Computed values

B3LYP-D4/C-PCM gives the first intermediate in the aqueous cleavage of the Si-N bond of SiF3-NHSi(NH2)3 (a cluster model of silicon nitride) by water (helped by H3PO4) (3 further explicit waters, etchant at 1 mol/L, associative path; at this point: adduct) a d(Si–N) for the bond to the leaving group of 1.714 Å, a d(Si–O) of the new bond of 1.844 Å and an angle between the newly bound group and the leaving group at the reaction center of 89 deg.
HSE predicts that Au on Si's site in 3C-SiC (space group F-43m) (net spin 1 μB at charge +2 and 2 μB at charge +1) (remark: such values missed their lab check) has a relaxation energy in charge state +2, from the equilibrium geometry of charge state +1 of 0.20 eV, a S$_{HR}$ in charge state +2, from the geometry of charge state +1 of 3.4, a ħω_eff, charge state q = +2, along the +2/+1 configuration coordinate of 45 meV, a relaxation energy in charge state +1, from the equilibrium geometry of charge state +2 of 0.21 eV, a S$_{HR}$ in charge state +1, from the geometry of charge state +2 of 3.4 and a ħω_eff, charge state q = +1, along the +2/+1 configuration coordinate of 48 meV.
ωB97M-V//r2SCAN+rVV10 predicts that the reaction In* + 3 F* + H2O(g) → In vacancy + InF2(OH)(g) + HF(g) at a top In atom (originally bonded to 6 F) on (01-12) InF$_{3}$ (1.17 nm² cell) (remark: r2SCAN+rVV10 missed its lab check on which materials etch) has an energy change of the overall reaction per etched atom of 5.12 eV.
optB86b-vdW on r2SCAN geometries gives vacancy-assisted Mn migration in molybdenum monocarbide (space group P-6m2, No. 187) (on C's site, paired with a vacancy of C, rich limits set by the pure elements or spontaneous vacancies, ignoring other compounds) (remark: the same calculation in r2SCAN missed its lab check; diffusion in real samples may be far faster) a diffusion activation energy at the equilibrium vacancy concentration under Mo-rich conditions of 3.81 eV and a diffusion activation energy at the equilibrium vacancy concentration under C-rich conditions of 4.26 eV.
r²SCAN gives an O atom (bonded to 2 Ga and 1 Zn; 3.00 Å from the defect) at an O vacancy holding one H (charge +1; as H on metal; the missing O was bonded to 3 Ga; nearest metals Ga at 1.8 Å, Ga at 2.1 Å, Ga at 2.9 Å, Ga at 3.1 Å and Ga at 3.7 Å) in amorphous Ga-Zn oxide (Ga:Zn = 5:1) (remark: not checked against measurements; a learned potential made the glass; includes a lasting rearrangement of the glass; without the cell's charged background, about 0.2 eV higher per unit of positive charge; with the core hole its sign may differ) an initial-state chemical shift of the O 1s binding energy from its mean in the defect-free film of -0.21 eV and an initial-state chemical shift of the O 1s XPS binding energy from the same atom's defect-free value of -0.15 eV.
G0W0@ωB97X-D3(BJ)//ωB97X-D3(BJ) predicts that gaseous n-C4H10 (name: butane) (remark: not checked against measurements) has a BE of occupied level 10 (levels counted from the highest, degeneracies grouped) of 20.9 eV, a BE of occupied level 11 (levels counted from the highest, degeneracies grouped) of 23.5 eV and a BE of occupied level 12 (levels counted from the highest, degeneracies grouped) of 25.3 eV.
r²SCAN predicts that a Si dangling bond (backed by three Si, a centre of the Pb family) with B in place of the Si near the interface of Si4O5N2 on Si(001) (0.9 Å into the Si from interface 1) (remark: one site in one model; shallow levels aren't counted) has a stable charge state at the Si VBM of 0.00 e and a stable charge q with the Fermi energy at the bottom of the Si conduction band of -1 e.
rev-vdW-DF2 with spin-orbit coupling predicts that a bilayer of GaSe-type GaInS2 (S-Ga-In-S from the bottom) on ZrS2 in AbC BaaB stacking (sites lettered from the bottom, anions in capitals, strained to a common lattice) (remark: not checked against measurements) has a vacuum-aligned VBM (upper-side vacuum as zero, at 0.21 of the Γ-to-K path) of -6.697 eV, a fraction of the VBM probability density in layer 1 from the bottom of 16 %, a fraction of the VBM probability density in layer 2 from the bottom of 84 %, a M-valley conduction band edge E$_{c}$ relative to the vacuum level on the upper side of -5.855 eV, a fraction of the CBM state localized on layer 1 from the bottom of 99 % and a fraction of the CBM state localized on layer 2 from the bottom of 1 %.
HSE gives an interstitial Co atom in rhombohedral BTO (remark: a lower state may be missing; this method missed its lab check on levels) a zero-phonon transition energy for electron capture by the q = +3 defect of 2.32 eV, a Franck-Condon shift d$_{FC}$ for capture of an electron by a center of charge +3 of 0.84 eV, a ⟨ħω⟩ (e⁻ capture, initial q = +3) of 70 meV, a lower bound on the Huang–Rhys factor S for electron capture in charge state +3 of 12.0, a classical nonradiative multiphonon (NMP) barrier for electron capture in charge state +3 of 0.65 eV and a PL peak position for radiative electron capture by the +3 charge state of 1.48 eV.
r2SCAN+rVV10 gives the etch reaction LaCl3(s) + C2H6(g) → LaCl2(C2H5)(g) + HCl(g) of LaCl$_{3}$ (bulk) (space group P63/m) an energy change of the overall reaction per etched atom of 6.10 eV.
PBE0-D3(BJ)/SMD//B3LYP-D4 gives Si-O hydrolysis of SiF$_{3}$-OHf(OH)$_{3}$(aq) by H2O (Hf silicate cluster) (3 further explicit waters, in pure water, associative path) (remark: this method missed its lab check; the change with temperature is unreliable; the metal has fewer neighbors than in many solids, so may react far more easily than its film; the metal may hold too few waters; forms with a further bridge, which can be much lower, were left out) a log10(k$_{Eyring}$/s⁻¹) per bond at 80 °C in pure water of 5.6 and a log10(k$_{Eyring}$/s⁻¹) per bond at 160 °C in pure water of 6.8.
r2SCAN ΔSCF on r2SCAN+rVV10 geometries predicts that a C atom (bonded to 3 H and C; one of 2 alike) of intact adsorbed acetone on clean Co(0001) (coverage 1.19 per nm²) (remark: not checked against measurements) has a core-level C 1s binding-energy shift (relative to C bonded to 3 H and C in gaseous acetone, after adding the adsorbate-free surface's work function) of -1.64 eV, an initial-state part of the C 1s shift (relative to C bonded to 3 H and C in gaseous acetone, after adding the adsorbate-free surface's work function) of 0.95 eV and a final-state (screening) part of the C 1s shift (relative to C bonded to 3 H and C in gaseous acetone, after adding the adsorbate-free surface's work function) of -2.59 eV.
PBEsol on HSE06 geometries predicts that Mg on Ge's site in α-quartz GeO2 (space group P3121) (charge +2, spin 2, about C1 symmetry, nucleus: Ge with 4 O at 1.74 to 1.80 Å, 1.8 Å from the atom with the most spin) (remark: a lower, rearranged state exists; the ground state is unsure; another electronic state than HSE06's) has an e²qQ/h of ⁷³Ge of -14.1 MHz and an integrated spin magnetization in the atom's Voronoi volume of -0.010 electrons.
HSE06 (partly with r2SCAN force constants) + T-matrix and Boltzmann transport gives an interstitial Al atom in periclase (magnesium oxide) (charge +1, no free-carrier scattering) (remark: the same calculation in r2SCAN missed its lab check on dopants that give free carriers; the defect's scattering is probably a little low) a defect concentration for a 10% reduction in lattice thermal conductivity at 300 K of 9.8e+18 per cm³ and a defect concentration for a 50% reduction in lattice thermal conductivity at 300 K of 1.3e+20 per cm³.
HISS gives a Si dangling bond (backed by three C) with added OH near the interface of Al2O3 on 4H-SiC(0001) (0.9 Å into the 4H-SiC from interface 1, the Si face, (0001), of 4H-SiC against Al2O3) (remark: one site in one model; the site was built around H, so may be tight; a lower structure may be missing; its depth differs with its charge; not checked against measurements) a passivation reaction energy (negative if exothermic) exchanging atoms with O2 molecules and H2 molecules (Fermi level at mid-gap of 4H-SiC) of -5.50 eV and a passivation energy E$_{pass}$ (H$_{2}$O in, 1/2 H$_{2}$ out, negative = exothermic) at midgap Fermi level of 4H-SiC of -2.74 eV.
r²SCAN gives an In atom (with a share of the trapped electrons; neighbours O at 2.15, 2.24 and 2.32 Å; nearest metal Ga at 2.67 Å; 4.01 Å from the defect) at interstitial H (charge -1; as a hydroxyl; nearest metals Ga at 2.4 Å, In at 2.7 Å, Ga at 2.8 Å, Ga at 3.0 Å and Ga at 3.0 Å) in amorphous In-Ga-Zn-O (In:Ga:Zn = 3:2:1) (remark: such values missed their lab check, which had only other elements; a learned potential made the glass; metals trap two of the electrons, and in HSE06 such forms are almost never as stable as charge +1) a ¹¹⁵In quadrupole coupling C_Q (eQV_zz/h) of -422 MHz and an asymmetry parameter of the nuclear quadrupole interaction of 0.48.
r2SCAN on HSE06 geometries predicts that C on the O site paired with an interstitial Cu atom in alpha-quartz silica (charge +2, spin 1/2, about C1 symmetry) (remark: may be spin-contaminated) has a sum of C atomic spin populations of 1.00 electrons, a sum of Cu atomic spin populations of -0.12 electrons, a sum of O atomic spin populations of 0.10 electrons and a sum of Si atomic spin populations of 0.02 electrons.
LC-ωPBE-D3(BJ)/SMD//B3LYP-D4 predicts that the wet-etch step in which aqueous HF$_{2}$⁻ and NH$_{4}$⁺ together break the Si-Ge bond of the SiGe model SiH(GeH$_{3}$)$_{2}$-GeH$_{3}$ (3 further explicit waters, etchant at 1 mol/L, its parts already together, associative path) (remark: this method missed its lab check; the change with temperature is unreliable; ωB97M-V's barriers for Ge and SiGe are far above those from measured etch rates) has a log10 of the per-bond transition state theory rate in s⁻¹ at 80 °C with 1 M preformed etchant complex of -5.9.
HSE predicts that Nb on the Zr site paired with Sr on the Zr site in baddeleyite (zirconium dioxide) (charge 0, spin 1/2, about C1 symmetry, nucleus: Nb with 7 O at 1.83 to 2.30 Å, part of the defect, 3.92 Å from the atom with the most spin) (remark: transition-metal guests' couplings missed their lab check; this charge is never the stable one) has an isotropic part of the ⁹³Nb hyperfine tensor of -0.25 MHz and an anisotropic hyperfine constant b of ⁹³Nb (A∥ = a + 2b) of 0.23 MHz.
r2SCAN+rVV10 gives an MFM capacitor at V = 0 (film: Pca21 Hf$_{0.5}$Zr$_{0.5}$O$_{2}$ (001), both electrodes: TiN (111) with Ti termination) (8 cation planes thick, ordered alloy, rock-salt TiN strained to fit the film, abrupt single-domain model, polarization counted from cubic fluorite, with La in place of all the outermost cations and 1/2 O removed for each outermost cation at its top interface, polarized toward the top interface) (remark: not checked against measurements; sensitive to spin; the reference film became distorted at an interface) a top-interface CBO shift from the stoichiometric-interface value of 0.58 eV.
RPBE on r2SCAN geometries predicts that dissolved Zr in WC (space group P-6m2) (rich limits set by the pure elements or spontaneous vacancies, ignoring other compounds) (remark: the same calculation in r2SCAN missed its lab check; may not be converged with the cell's size; this route is in doubt) has an activation energy for W-vacancy-mediated diffusion at equilibrium under W-rich conditions, referenced to the most stable site of 9.21 eV and an equilibrium activation energy for diffusion by the W vacancy mechanism, relative to its most stable site (C-rich limit) of 8.81 eV.
DD-PBE0 on HSE06 geometries gives Fe on Ga's site next to Zn on Ga's site in β-Ga2O3 (space group C2/m) (charge 0, spin 2, on the Ga site with 4 O at a mean 1.84 Å and the Ga site with 6 O at a mean 2.00 Å, about C1 symmetry, nucleus: Zn with 4 O at 1.90 to 2.03 Å, part of the defect, 3.37 Å from the atom with the most spin) (remark: the isotropic part lacks core polarization) an isotropic hyperfine coupling constant of ⁶⁷Zn of 1.60 MHz and an axial hyperfine parameter b(⁶⁷Zn) (where A∥ = a + 2b) of 0.24 MHz.
r2SCAN+rVV10 predicts that a shorted capacitor of polar (Pca21) Hf0.5Zr0.5O2 (001) on Ti-ended TiN(111) and under Al(111) (8 cation planes thick, ordered alloy, rock-salt TiN and fcc Al strained to fit the film, abrupt single-domain model, polarization counted from cubic fluorite, polarized away from the top interface, planes counted from the interface that the polarization points away from) (remark: not checked against measurements; the top electrode is strained by up to 6.9%; an electrode reconstructed; the film became distorted at an interface) has a local cation–anion polar displacement normal to the interface at cation plane 2 of 0.24 Å, a local cation–anion polar displacement normal to the interface at cation plane 3 of 0.25 Å, a local cation–anion polar displacement normal to the interface at cation plane 4 of 0.25 Å, a local cation–anion polar displacement normal to the interface at cation plane 5 of 0.25 Å, a local cation–anion polar displacement normal to the interface at cation plane 6 of 0.24 Å and a local cation–anion polar displacement normal to the interface at cation plane 7 of 0.16 Å.
r2SCAN+rVV10//rev-vdW-DF2 predicts that the reaction Al(C2H5)3* → Al(C2H5)2* + C2H5* on Al-terminated γ-TiAl(110) precovered with 17.5 F per nm² (1.37 nm² cell) (remark: the same calculation in rev-vdW-DF2 missed its lab check on clean surfaces' barriers; the layer has a lower arrangement that the search missed; the barrier may be too high, as the path starts above the reactants' lowest state; the surface itself rearranges; the search may have missed a lower arrangement of the layer; may include a further rebuilding of the surface; the slab's lower magnetic state isn't used; it binds differently on the clean surface) has an E$_{TS}$(covered) − E$_{TS}$(clean), both relative to the gas phase of 0.88 eV.
optB88-vdW//rev-vdW-DF2 predicts that the reaction CH3CH2OH* → CH3CH2O* + H* on Ru(0001) precovered with 2.5 acac per nm² (1.59 nm² cell, acac: acetylacetonate) (remark: the same calculation in rev-vdW-DF2 missed its lab check on clean surfaces' barriers; an adsorbed state may be short-lived; the barrier may be too high, as the path starts above the reactants' lowest state) has an E$_{a}$ of the reverse step, with the products adsorbed apart as the reference of 1.36 eV.
r²SCAN predicts that platinum dialuminide (space group Fm-3m, No. 225) (fluorite-type structure, in tension along [210], other stresses relaxed) (remark: past the first instability in r2SCAN) has an ε$_{trans}$ along [001] at ε$_{axial}$ = +10% of -3.7 %, an ε$_{trans}$ along [001] at ε$_{axial}$ = +12.5% of -4.7 %, an ε$_{trans}$ along [001] at ε$_{axial}$ = +15% of -5.5 %, an ε$_{trans}$ along [001] at ε$_{axial}$ = +17.5% of -6.1 %, an ε$_{trans}$ along [001] at ε$_{axial}$ = +20% of -6.8 % and an ε$_{trans}$ along [001] at ε$_{axial}$ = +22.5% of -7.3 %.
LDA on PBEsol geometries gives randomly distributed Si vacancies in vanadium disilicide (space group P6$_{2}$22, No. 180) (3.2 per 100 lattice sites, or 5% of the Si sites, begun with parallel moments) a Fermi-level DOS per atom of 0.50 states/(eV atom).
HSE06 on r2SCAN geometries gives an In atom (neighbours O at 2.05, 2.05, 2.06 and 2.18 Å; nearest metal In at 3.16 Å; 2.43 Å from the defect) at an O vacancy (charge +2; the missing O was bonded to 4 In; nearest metals In at 2.4 Å, In at 2.4 Å, In at 2.5 Å, In at 2.6 Å and Zn at 3.7 Å) in amorphous oxide of In and Zn in the atomic ratio 5:1 (remark: such values missed their lab check, which had only other elements; a learned potential made the glass) a ¹¹⁵In quadrupole coupling C_Q (eQV_zz/h) of 320 MHz and an asymmetry parameter of the nuclear quadrupole interaction of 0.17.
PBEsol on HSE06 geometries predicts that As on the N site paired with Li on the Ga site in wurtzite gallium nitride (charge -1, spin 1/2, about C3v symmetry, nucleus: As with 3 Ga at 2.30 Å and 1 Li at 2.39 Å, part of the defect and with the most spin) (remark: the isotropic part lacks core polarization; in a test radical the isotropic part was over 25% off the all-electron value) has an isotropic part of the ⁷⁵As hyperfine interaction of 562 MHz and an axial component T of the As-75 hyperfine tensor (A∥ = a$_{iso}$ + 2T) of 151 MHz.
HSE06//r2SCAN+rVV10 gives the removal of one surface atom as SiF(g) on Si(100)-(2×1):Br (one Br on each dimer atom) with 3.4 Br per nm² replaced by F (1.18 nm² cell) (remark: not checked against measurements; an upper bound) a ΔE$_{removal}$ at the most favorable site found, with any ligands drawn from the surface of 5.99 eV.
RPBE//r2SCAN+rVV10 predicts that the reaction NH2* → NH2(g) (desorption of a radical) at a surface C atom on otherwise H-covered 2×1 surface of diamond(001) (a neighbouring C bears H, 1.01 nm² cell) (remark: not checked against measurements) has a reaction energy for desorption of 3.42 eV.
PBE0-D3(BJ)/SMD//B3LYP-D4 predicts that the aqueous cleavage of the Ge-O bond of Ge(OH)3-OGe(OH)3 (a cluster model of GeO2) by F⁻ (no further explicit waters, etchant at 1 mol/L, associative path) (remark: this method missed its lab check; with so few waters the separated reactants lie too high, so the etchant seems too reactive) has a Gibbs free energy of the reactant complex relative to the separated reactants at 25 °C of -64.2 kJ/mol, a relative Gibbs energy of TS1 (Ge-F formation, 25 °C, separated reactants taken as zero) of -54.2 kJ/mol, a G$_{rel}$ of the intermediate (adduct, 25 °C, separated reactants as reference) of -74.7 kJ/mol and a product-complex free energy at 25 °C, referenced to the free reactants of -33.0 kJ/mol.